Computed values

As7 Ga5 In2 in P1, neutral arsenic vacancy (V_As) (site 7 of 7), 28-atom cell, from the pure elements
functional: DFT (LDA)
remark: doubtful: it includes the strain energy of another functional's geometry
formation energy E_f: 3.39 eV

Si2 Ti1 Zr1(010) slab in Pmc21, 5.2 Å film
functional: optB88-vdW
E_vac − E_F: 4.23 eV

ScCu2InO4 in C2/m, (010) surface, 6.5 Å film
functional: PBEsol+U
electron affinity χ: 3.69 eV

Re1 S1 Te1 in I-4m2, neutral sulfur vacancy (V_S), 24-atom cell, from the pure elements
functional: revPBE
remark: doubtful: it includes the strain energy of another functional's geometry
formation energy E_f: 3.16 eV

Ba1 Ca1 Ga4 P4(11-20) slab in P-3m1, 7.9 Å film
functional: DFT-PBE
calculated direct band gap: 0.591 eV

magnesium oxide in I4/mmm, substitutional nitrogen impurity at the oxygen site (N_O), under -1.2% of biaxial strain in the (001) plane, 1 in 16
functional: DFT-PBE
total spin magnetic moment of the cell: 1 μB
largest on-site spin moment: 0.463 μB

Ge4 Nb1 O16 Ti2 Zr1 in I222
functional: DFT-PBEsol
mean separation ⟨d⟩ between niobium and its 6 closest neighbors: 1.994 Å

Sb1 Se4 Ta1, sheet
functional: DFT-PBE
E_vac − E_F: 5.47 eV

MoSi2-type Au2Al(110) slab, 4.7 Å film
functional: DFT-PBE
E_vac − E_F: 4.78 eV

C7 Si1(11-20) slab in P3m1, 6.6 Å film
functional: DFT-PBEsol
average nearest-neighbor distance ⟨d_NN⟩: 1.519 Å
extent of the slab's atomic coordinates along the surface normal: 6.081 Å
minimum distance between any two atoms: 1.364 Å

Ba2 O6 Sn1 Ti1 in Amm2, neutral barium vacancy (V_Ba), 30-atom cell
functional: DFT-PBE
remark: doubtful: the moment doesn't fit the electron count, so bands are partly filled on this k-mesh
total spin magnetic moment of the cell: 1.812 μB
largest on-site spin moment: 0.099 μB

S6 Sn2 Zr1 in C2/m, sheet, 1 layer
functional: rev-vdW-DF2
electron affinity χ: 5.92 eV